With PET-OMat-S (machine-learned potential), we obtain for ZrMgN2 [R-3m, #166] (biaxially strained by -3% in the (0001) plane) a V/N of 11.1 Å³/atom.

With DFT-PBEsol, we obtain for BiAuSrBa [F-43m, #216] a ΔE_f of -0.85 eV/atom.

With r2SCAN+D3(BJ), we obtain for Al2SSe2 [Imm2] a m_h* (harmonic average over directions) of 1.219 mₑ.

Calculations on CuRu2W [Fm-3m, #225] with r2SCAN+SOC yield a density of states N(E) averaged over approximately E_F ± 0.2 eV of 1.069 states/eV per atom and a ⟨v_F⟩ of 3.000 10⁵ m/s.

Calculations on SrMg6Y [P4/mmm] with DFT-r2SCAN yield a V/N of 27.7 Å³/atom.

With DFT-r2SCAN, we obtain for NiPt2Ru3 [P4/mmm, #123] a theoretical E_gap of 0.00 eV.

With DFT-HSE06, we obtain for Hf3Ru6InGa2 [Immm] a density of states N(E) averaged over approximately E_F ± 0.4 eV of 0.644 states/eV per atom and a HfRu2In–HfRu2Ga mixing energy (Fm-3m endmembers as reference) of 8.289 meV atom⁻¹.

Calculations on In2CuAgNi2 [P3m1, #156] (biaxially strained by -3% in the (11-20) plane, cell otherwise fixed) with DFT-PBEsol yield a lowest optical phonon frequency at Γ (imaginary shown as negative) of 86.81 cm⁻¹.